DFT results

compound, space group, functional, result
C28H12F2I2N4S12, P-1, r2SCAN+rVV10, states at Fermi level with spin-orbit coupling 0.10 per eV per atom
SrAg2Sb2, "P4/nmm, #129", HSE06, calculated band gap with spin-orbit coupling 0.00 eV
Cs4Ce3YS8, "R-3m, #166", r2SCAN+rVV10, mean electron mass 0.66 m_e
Y5AlSe4, "I4/m, #87", HSE06, calculated band gap 0.00 eV
CsCuAmSe3, Cmcm, r2SCAN+rVV10, states at Fermi level with spin-orbit coupling 0.42 per eV per atom
TiTa2Ir, Ama2, r2SCAN, states at the Fermi level per eV per atom of its element (Ti 3d) 0.71; states at the Fermi level per eV per atom of its element (Ta 5d) 0.57; states at the Fermi level per eV per atom of its element (Ir 5d) 0.34
BaPd2SnP, "P4/nmm, #129", r2SCAN, states at Fermi level with spin-orbit coupling 0.50 per eV per atom
TbRu2P2, "I4/mmm, #139", r2SCAN, states at the Fermi level per eV per atom of its element (Tb 5d) 0.44; states at the Fermi level per eV per atom of its element (Ru 4d) 0.47; states at the Fermi level per eV per atom of its element (P 3p) 0.14